Compound; Symmetry; Theory; Result
Sc6Zr2Ag; P-62m; DFT-r2SCAN; "elastic constant C11 114 GPa; elastic constant C12 48.1 GPa; elastic constant C13 41.0 GPa; elastic constant C33 123 GPa; elastic constant C44 36.2 GPa"
La₆NiBi₂; P6̄2m; r²SCAN+rVV10; "elastic constant C11 73.1 GPa; elastic constant C12 35.1 GPa; elastic constant C13 32.3 GPa; elastic constant C33 61.2 GPa; elastic constant C44 25.3 GPa"
YRhGe2; Immm; DFT-r2SCAN; "elastic constant C44 59.8 GPa; elastic constant C55 35.9 GPa; elastic constant C66 56.5 GPa"
LaPd₂In₂; P2₁/m; DFT-r2SCAN; "elastic constant C44 17.6 GPa; elastic constant C55 17.1 GPa; elastic constant C66 10.2 GPa; elastic constant C15 9.3 GPa; elastic constant C25 0.5 GPa; elastic constant C35 -4.0 GPa"
C₁₆H₁₃N₃S; P1̄; r²SCAN+rVV10; "elastic constant C45 0.5 GPa; elastic constant C46 -2.0 GPa; elastic constant C56 -0.6 GPa"
Er2Si2O7; C2/m; DFT-r2SCAN; "elastic constant C44 86.1 GPa; elastic constant C55 92.1 GPa; elastic constant C66 58.4 GPa; elastic constant C15 -22.5 GPa; elastic constant C25 43.1 GPa; elastic constant C35 15.3 GPa"
BiIn₂Te₃; Immm; r²SCAN+rVV10; "elastic constant C11 61.3 GPa; elastic constant C12 25.5 GPa; elastic constant C13 36.8 GPa; elastic constant C22 102 GPa; elastic constant C23 25.4 GPa; elastic constant C33 60.6 GPa"
C₈H₂₀AlNO; P1̄; r²SCAN+rVV10; "elastic constant C24 -0.3 GPa; elastic constant C25 -2.9 GPa; elastic constant C26 -3.4 GPa; elastic constant C34 -0.2 GPa; elastic constant C35 3.2 GPa; elastic constant C36 0.7 GPa"
YCuZrS₄; Imma; DFT-r2SCAN; "elastic constant C44 39.8 GPa; elastic constant C55 42.4 GPa; elastic constant C66 27.6 GPa"
Ca₂NbIr₄Ge₃; P4̄m2; DFT-r2SCAN; "elastic constant C11 187 GPa; elastic constant C12 130 GPa; elastic constant C13 113 GPa; elastic constant C33 237 GPa; elastic constant C44 53.6 GPa; elastic constant C66 80.6 GPa"
C13H9BCl3N; P-1; r²SCAN+rVV10; "elastic constant C44 4.4 GPa; elastic constant C55 5.5 GPa; elastic constant C66 4.8 GPa; elastic constant C14 -1.2 GPa; elastic constant C15 -2.5 GPa; elastic constant C16 4.1 GPa"
VMnNi₄; C2/m; DFT-r2SCAN; "elastic constant C44 78.0 GPa; elastic constant C55 76.4 GPa; elastic constant C66 107 GPa; elastic constant C15 41.1 GPa; elastic constant C25 -45.6 GPa; elastic constant C35 1.9 GPa"
YCr6Ge6; Amm2; DFT-r2SCAN; "elastic constant C11 262 GPa; elastic constant C12 45.5 GPa; elastic constant C13 51.1 GPa; elastic constant C22 152 GPa; elastic constant C23 14.6 GPa; elastic constant C33 159 GPa"
Ti₃Mo₂Ir; Cmmm; DFT-r2SCAN; "elastic constant C44 63.3 GPa; elastic constant C55 45.0 GPa; elastic constant C66 92.4 GPa"
La₆AsP₂S₃; C2/m; r²SCAN+rVV10; "elastic constant C44 80.3 GPa; elastic constant C55 37.9 GPa; elastic constant C66 34.2 GPa; elastic constant C15 22.1 GPa; elastic constant C25 -10.8 GPa; elastic constant C35 -7.7 GPa"
Rb₄B₉S₉; P1̄; DFT-r2SCAN; "elastic constant C44 8.4 GPa; elastic constant C55 5.2 GPa; elastic constant C66 8.0 GPa; elastic constant C14 1.2 GPa; elastic constant C15 -0.3 GPa; elastic constant C16 2.5 GPa"
Y(CN₂)F; P2₁/m; DFT-r2SCAN; "elastic constant C11 261 GPa; elastic constant C12 85.6 GPa; elastic constant C13 74.7 GPa; elastic constant C22 195 GPa; elastic constant C23 64.3 GPa; elastic constant C33 124 GPa"
Nb4BSe5; C2/m; DFT-r2SCAN; "elastic constant C44 55.8 GPa; elastic constant C55 40.2 GPa; elastic constant C66 47.4 GPa; elastic constant C15 4.9 GPa; elastic constant C25 -10.3 GPa; elastic constant C35 -15.5 GPa"
C5H6N2S; C2/c; r²SCAN+rVV10; elastic constant C46 -3.6 GPa
LiN3O4·2H2O; C2/c; r²SCAN+rVV10; "elastic constant C44 8.1 GPa; elastic constant C55 9.1 GPa; elastic constant C66 7.9 GPa; elastic constant C15 4.2 GPa; elastic constant C25 -0.1 GPa; elastic constant C35 -2.9 GPa"
Sr₂YCu₂GaO₇; Ima2; DFT-r2SCAN; "elastic constant C44 70.0 GPa; elastic constant C55 50.3 GPa; elastic constant C66 53.4 GPa"
BaRhSb₂; Cmcm; r²SCAN+rVV10; "elastic constant C44 26.2 GPa; elastic constant C55 29.8 GPa; elastic constant C66 34.3 GPa"
La₄FeGa₃O₁₂; P1̄; r²SCAN+U; "elastic constant C24 15.0 GPa; elastic constant C25 -6.4 GPa; elastic constant C26 21.3 GPa; elastic constant C34 -16.3 GPa; elastic constant C35 25.8 GPa; elastic constant C36 -22.6 GPa"
Ca8PdAu5; I-4; DFT-r2SCAN; "elastic constant C11 80.4 GPa; elastic constant C12 26.9 GPa; elastic constant C13 25.8 GPa; elastic constant C33 79.2 GPa; elastic constant C44 8.8 GPa; elastic constant C66 9.2 GPa"
TaNi₂Te₂; Pnma; r²SCAN+rVV10; "elastic constant C44 11.1 GPa; elastic constant C55 15.8 GPa; elastic constant C66 60.6 GPa"
TiFeRhSn; F4̄3m; DFT-r2SCAN; "elastic constant C11 235 GPa; elastic constant C12 137 GPa; elastic constant C44 92.7 GPa"
K₃GdAs₂S₈; C2/c; r²SCAN+rVV10; "elastic constant C11 38.2 GPa; elastic constant C12 12.0 GPa; elastic constant C13 16.6 GPa; elastic constant C22 28.2 GPa; elastic constant C23 9.3 GPa; elastic constant C33 44.5 GPa"
Pd2PtAu2; R-3m; DFT-r2SCAN; "elastic constant C11 262 GPa; elastic constant C12 149 GPa; elastic constant C13 144 GPa; elastic constant C33 251 GPa; elastic constant C44 31.8 GPa; elastic constant C14 -13.0 GPa"
La₆As₃P₂Se; C2/m; r²SCAN+rVV10; elastic constant C46 -9.5 GPa
PtSnTe; Pca2₁; DFT-r2SCAN; "elastic constant C44 49.7 GPa; elastic constant C55 54.2 GPa; elastic constant C66 49.6 GPa"
Ti2AgZn; P4/mmm; DFT-r2SCAN; "elastic constant C11 204 GPa; elastic constant C12 51.6 GPa; elastic constant C13 91.1 GPa; elastic constant C33 169 GPa; elastic constant C44 87.5 GPa; elastic constant C66 35.2 GPa"
C₂₈H₃₂Br₂CuN₈O₂; P1̄; r²SCAN+rVV10; "elastic constant C11 15.5 GPa; elastic constant C12 11.4 GPa; elastic constant C13 13.1 GPa; elastic constant C22 24.0 GPa; elastic constant C23 13.7 GPa; elastic constant C33 33.0 GPa"